DFT results

Ca$_2$Pt (space group #225) by DFT-HSE06 (remark: doubtful: it includes the strain energy of another functional's geometry) => formation enthalpy -0.75 eV/atom
Pd$_4$AuAgSn$_4$ (space group #6) by r2SCAN+rVV10 => formation enthalpy -0.37 eV/atom
RuCrCoGa (space group #216) by DFT-PBEsol => formation enthalpy -0.14 eV/atom
Pd2AgCu3 (space group I4/mmm), I4/mmm order with 67% unlike pairs by OFR2 (remark: doubtful: it includes the strain energy of another functional's geometry) => formation enthalpy -0.06 eV/atom
Li2CaMgF6 (space group R3) by DFT-HSE06 => formation enthalpy -3.53 eV/atom
LaMnRuP$_2$ (space group #22) by DFT-PBEsol => formation enthalpy -1.04 eV/atom
ordered Hf$_{0.5}$Zr$_{0.5}$SeTe (space group #8) by rev-vdW-DF2 => formation enthalpy -1.10 eV/atom
Ca$_2$Ge$_3$O$_8$ (space group #12) by WC (remark: doubtful: it includes the strain energy of another functional's geometry) => formation enthalpy -2.32 eV/atom
LaKSeTe (space group #160) by PET-OMat-S (machine-learned potential) => formation enthalpy -1.66 eV/atom
CoRh$_3$P$_4$S$_4$ (space group #146) by rSCAN (remark: doubtful: it includes the strain energy of another functional's geometry) => formation enthalpy -0.77 eV/atom
Nb$_4$ZrSTe$_9$ (space group #8) by DFT-HSE06 (remark: doubtful: it includes the strain energy of another functional's geometry) => formation enthalpy -0.69 eV/atom
La2YIn3Se6 (space group C2/m) by SCAN (remark: doubtful: it includes the strain energy of another functional's geometry) => formation enthalpy -1.50 eV/atom